DFT results

According to DFT-PBEsol, Ru3Co(0001) surface [P6_3/mmc] (8.3 Å thick layer) has a work function of 5.25 eV.